Simulation summary

| formula | space group | case | method | remark | result |
|---|---|---|---|---|---|
| beta-Si3N4 | - | C-H pair (C_N–H_i), charge -1, spin 1/2, on the N site with 3 Si at a mean 1.74 Å, about Cs symmetry, nucleus: H with 1 C at 1.11 Å, part of the defect, 4.66 Å from the atom with the most spin | DFT-HSE06 | this charge is never the stable one | isotropic component of the ¹H hyperfine tensor 14.9 MHz; ¹H anisotropic hyperfine constant b (A∥ = a + 2b) 0.85 MHz; N↑ − N↓ in the atom's Voronoi cell 0.009 electrons; net s-electron spin within the atom's projector augmented-wave sphere 0.004 electrons |
| rock-salt MgO | - | H-H pair (H_i–H_i), charge +1, spin 1/2, about D2h symmetry, nucleus: H with 1 O at 1.11 Å, 1 H at 1.27 Å and 2 Mg at 1.91 Å, part of the defect, 1.11 Å from the atom with the most spin, mean of 2 alike | DD-PBE0 on HSE06 geometries | this charge is never the stable one | isotropic component of the ¹H hyperfine tensor 118 MHz; ¹H anisotropic hyperfine constant b (A∥ = a + 2b) 44.4 MHz; N↑ − N↓ in the atom's Voronoi cell 0.201 electrons |
| α-quartz SiO2 | P3221, no. 154 | Al-H pair (Al_Si–H_i), charge +1, spin 1/2, about C1 symmetry, nucleus: H with 1 O at 0.98 Å, part of the defect, 3.33 Å from the atom with the most spin | DD-PBE0 on HSE06 geometries | HSE06, which gave the structure, may spread the hole too far | isotropic component of the ¹H hyperfine tensor 0.08 MHz; ¹H anisotropic hyperfine constant b (A∥ = a + 2b) 1.62 MHz; N↑ − N↓ in the atom's Voronoi cell -0.001 electrons |
| zinc-blende Si0.5Ge0.5 | - | H-O pair (H_i–O_i), an ordered alloy, charge 0, spin 1/2, about Cs symmetry, nucleus: H with 1 Si at 1.52 Å, part of the defect, 4.59 Å from the atom with the most spin | DFT-HSE06 | this charge is never the stable one | isotropic component of the ¹H hyperfine tensor 0.86 MHz; ¹H anisotropic hyperfine constant b (A∥ = a + 2b) 0.62 MHz; N↑ − N↓ in the atom's Voronoi cell 0.005 electrons |
| monoclinic HfO2 | P21/c | interstitial H, charge 0, spin 1/2, about C1 symmetry, nucleus: H with 1 O at 1.80 Å and 2 Hf at 2.13 to 2.50 Å, part of the defect and with the most spin | DFT-HSE06 | this charge is never the stable one | isotropic component of the ¹H hyperfine tensor 1123 MHz; ¹H anisotropic hyperfine constant b (A∥ = a + 2b) 6.33 MHz; N↑ − N↓ in the atom's Voronoi cell 0.607 electrons; net s-electron spin within the atom's projector augmented-wave sphere 0.297 electrons; spin-up minus spin-down p occupation in the atom's PAW sphere 0.003 electrons |
| 4H-SiC | - | B-H pair (B_C–H_i), 4H polytype, charge -1, spin 1/2, on the quasi-cubic site of C, about Cs symmetry, nucleus: H with 1 B at 1.31 Å and 2 Si at 1.68 to 1.70 Å, part of the defect and with the most spin | PBEsol on HSE06 geometries | this charge is never the stable one | isotropic component of the ¹H hyperfine tensor 113 MHz; ¹H anisotropic hyperfine constant b (A∥ = a + 2b) 5.42 MHz; N↑ − N↓ in the atom's Voronoi cell 0.119 electrons |
| 2H-AlN | - | O-H pair (O_N–H_i), charge +1, spin 1/2, about Cs symmetry, nucleus: H with 3 Al at 1.96 to 2.02 Å and 3 N at 2.08 to 2.14 Å, part of the defect and with the most spin | PBEsol on HSE06 geometries | this charge is never the stable one | isotropic component of the ¹H hyperfine tensor 956 MHz; ¹H anisotropic hyperfine constant b (A∥ = a + 2b) 2.18 MHz; N↑ − N↓ in the atom's Voronoi cell 0.472 electrons |
| cubic Y2O3 | - | H interstitial (H_i), charge 0, spin 1/2, about C3 symmetry, nucleus: H with 6 O at 2.43 to 2.51 Å and 4 Y at 2.44 to 2.48 Å, part of the defect and with the most spin | PBEsol on HSE06 geometries | this charge is never the stable one | isotropic component of the ¹H hyperfine tensor 911 MHz; ¹H anisotropic hyperfine constant b (A∥ = a + 2b) 0.70 MHz; N↑ − N↓ in the atom's Voronoi cell 0.522 electrons |
| rutile GeO2 | - | N-H pair (N_O–H_i), charge +1, spin 1/2, about Cs symmetry, nucleus: H with 1 O at 0.99 Å, part of the defect, 2.85 Å from the atom with the most spin | r2SCAN on HSE06 geometries | - | isotropic component of the ¹H hyperfine tensor 1.04 MHz; ¹H anisotropic hyperfine constant b (A∥ = a + 2b) 2.86 MHz; N↑ − N↓ in the atom's Voronoi cell 0.000 electrons |
| diamond cubic Si | Fd-3m | Au on Si's site next to interstitial H, charge -1, spin 1/2, about C1 symmetry, nucleus: H with 1 Au at 1.62 Å, part of the defect, 2.62 Å from the atom with the most spin | DFT-HSE06 | - | isotropic component of the ¹H hyperfine tensor -11.6 MHz; ¹H anisotropic hyperfine constant b (A∥ = a + 2b) -1.77 MHz; N↑ − N↓ in the atom's Voronoi cell 0.020 electrons; net s-electron spin within the atom's projector augmented-wave sphere -0.003 electrons |
| monoclinic ZrO2 | P21/c | interstitial H, charge 0, spin 1/2, about C1 symmetry, nucleus: H with 1 O at 0.98 Å and 1 Zr at 2.36 Å, part of the defect, 2.36 Å from the atom with the most spin | DFT-HSE06 | this charge is never the stable one | isotropic component of the ¹H hyperfine tensor 6.27 MHz; ¹H anisotropic hyperfine constant b (A∥ = a + 2b) 2.46 MHz; N↑ − N↓ in the atom's Voronoi cell 0.011 electrons; net s-electron spin within the atom's projector augmented-wave sphere 0.001 electrons |
| wurtzite GaN | P63mc | P on N's site next to interstitial H, charge 0, spin 1/2, about Cs symmetry, nucleus: H with 1 P at 1.69 Å, part of the defect and with the most spin | DD-PBE0 on HSE06 geometries | this charge is never the stable one | isotropic component of the ¹H hyperfine tensor 684 MHz; ¹H anisotropic hyperfine constant b (A∥ = a + 2b) 2.02 MHz; N↑ − N↓ in the atom's Voronoi cell 0.353 electrons |
| ordered Hf0.5Zr0.5O2 | Pc, no. 7 | H-H pair (H_i–H_i), polar orthorhombic phase, Hf and Zr in alternate (001) planes, charge -1, spin 1/2, about C1 symmetry, nucleus: H with 1 H at 0.82 Å, 2 Zr at 2.10 to 2.53 Å and 1 Hf at 2.31 Å, part of the defect, 2.1 Å from the atom with the most spin | DFT-HSE06 | this charge is never the stable one | isotropic component of the ¹H hyperfine tensor 154 MHz; ¹H anisotropic hyperfine constant b (A∥ = a + 2b) 9.95 MHz; N↑ − N↓ in the atom's Voronoi cell 0.165 electrons; net s-electron spin within the atom's projector augmented-wave sphere 0.039 electrons; spin-up minus spin-down p occupation in the atom's PAW sphere 0.005 electrons |
| zinc-blende GaAs | F-43m, no. 216 | vacancy-H pair (v_Ga–H_i), charge 0, spin 1, about Cs symmetry, nucleus: H with 1 As at 1.51 Å, part of the defect, 2.95 Å from the atom with the most spin | DD-PBE0 on HSE06 geometries | the ground state is unsure | isotropic component of the ¹H hyperfine tensor 1.24 MHz; ¹H anisotropic hyperfine constant b (A∥ = a + 2b) 0.62 MHz; N↑ − N↓ in the atom's Voronoi cell 0.034 electrons |
| wurtzite ZnO | - | N-H pair (N_O–H_i), charge +1, spin 1/2, about Cs symmetry, nucleus: H with 1 N at 1.03 Å, part of the defect, 1.03 Å from the atom with the most spin | r2SCAN on HSE06 geometries | - | isotropic component of the ¹H hyperfine tensor -41.8 MHz; ¹H anisotropic hyperfine constant b (A∥ = a + 2b) 21.8 MHz; N↑ − N↓ in the atom's Voronoi cell 0.038 electrons |
| C | Fd-3m | interstitial H, charge 0, spin 1/2, about D3d symmetry, nucleus: H with 2 C at 1.13 Å, part of the defect, 1.13 Å from the atom with the most spin | r2SCAN on HSE06 geometries | - | isotropic component of the ¹H hyperfine tensor -110 MHz; ¹H anisotropic hyperfine constant b (A∥ = a + 2b) 77.7 MHz; N↑ − N↓ in the atom's Voronoi cell 0.107 electrons |
| Ga1 In1 O4 Zn1 | P2/m, no. 10 | H-O pair (H_i–O_i), Ga and Zn ordered in rows, charge 0, spin 1/2, about C1 symmetry, nucleus: H with 1 O at 0.97 Å, part of the defect, 2.7 Å from the atom with the most spin | r2SCAN on HSE06 geometries | this charge is never the stable one | isotropic component of the ¹H hyperfine tensor -11.1 MHz; ¹H anisotropic hyperfine constant b (A∥ = a + 2b) 8.53 MHz; N↑ − N↓ in the atom's Voronoi cell 0.004 electrons |
| sinoite (Si2N2O) | - | P-H pair (P_Si–H_i), charge +1, spin 1/2, about C1 symmetry, nucleus: H with 2 O at 2.40 to 2.44 Å and 2 N at 2.52 to 2.54 Å, part of the defect and with the most spin | DD-PBE0 on HSE06 geometries | this charge is never the stable one | isotropic component of the ¹H hyperfine tensor 1423 MHz; ¹H anisotropic hyperfine constant b (A∥ = a + 2b) 0.78 MHz; N↑ − N↓ in the atom's Voronoi cell 0.861 electrons |
| Hf1 O4 Si1 | I41/amd, no. 141 | N-H pair (N_O–H_i), charge -1, spin 1/2, about C1 symmetry, nucleus: H with 1 N at 1.03 Å and 1 Hf at 2.39 Å, part of the defect, 2.98 Å from the atom with the most spin | r2SCAN on HSE06 geometries | this charge is never the stable one | isotropic component of the ¹H hyperfine tensor 4.39 MHz; ¹H anisotropic hyperfine constant b (A∥ = a + 2b) 2.65 MHz; N↑ − N↓ in the atom's Voronoi cell 0.011 electrons |
| beta-Ga2O3 | C2/m, no. 12 | Fe-H pair (Fe_Ga–H_i), charge +1, spin 5/2, on the Ga site with 6 O at a mean 2.00 Å, about Cs symmetry, nucleus: H with 1 O at 1.05 Å, part of the defect, 2.49 Å from the atom with the most spin | DFT-HSE06 | - | isotropic component of the ¹H hyperfine tensor -0.19 MHz; ¹H anisotropic hyperfine constant b (A∥ = a + 2b) 4.54 MHz; N↑ − N↓ in the atom's Voronoi cell 0.002 electrons |
| hexagonal La2O3 | - | H interstitial (H_i), charge 0, spin 1/2, about D3d symmetry, nucleus: H with 6 O at 2.47 Å and 6 La at 2.74 to 2.75 Å, part of the defect and with the most spin | DFT-HSE06 | this charge is never the stable one | isotropic component of the ¹H hyperfine tensor 1157 MHz; ¹H anisotropic hyperfine constant b (A∥ = a + 2b) 2.44 MHz; N↑ − N↓ in the atom's Voronoi cell 0.654 electrons; net s-electron spin within the atom's projector augmented-wave sphere 0.310 electrons |
| h-BN | P63/mmc, no. 194 | H-H pair (H_i–H_i), at the measured lattice, charge +1, spin 1/2, about Cs symmetry, nucleus: H with 1 B at 1.34 Å, part of the defect and with the most spin | PBEsol on HSE06 geometries | this charge is never the stable one | isotropic component of the ¹H hyperfine tensor 612 MHz; ¹H anisotropic hyperfine constant b (A∥ = a + 2b) 10.3 MHz; N↑ − N↓ in the atom's Voronoi cell 0.300 electrons |
| c-In2O3 | - | Zn-H pair (Zn_In–H_i), charge +1, spin 1/2, on the In site with 6 O at a mean 2.19 Å, about C1 symmetry, nucleus: H with 1 O at 0.98 Å, part of the defect, 5.14 Å from the atom with the most spin | DD-PBE0 on HSE06 geometries | - | isotropic component of the ¹H hyperfine tensor -0.08 MHz; ¹H anisotropic hyperfine constant b (A∥ = a + 2b) 0.54 MHz; N↑ − N↓ in the atom's Voronoi cell 0.000 electrons |
| α-Al2O3 | R-3c | F on O's site next to interstitial H, charge +1, spin 1/2, about C1 symmetry, nucleus: H with 2 Al at 1.93 to 2.02 Å, 5 O at 1.99 to 2.06 Å and 1 F at 2.01 Å, part of the defect and with the most spin | PBEsol on HSE06 geometries | this charge is never the stable one | isotropic component of the ¹H hyperfine tensor 1257 MHz; ¹H anisotropic hyperfine constant b (A∥ = a + 2b) 7.99 MHz; N↑ − N↓ in the atom's Voronoi cell 0.611 electrons |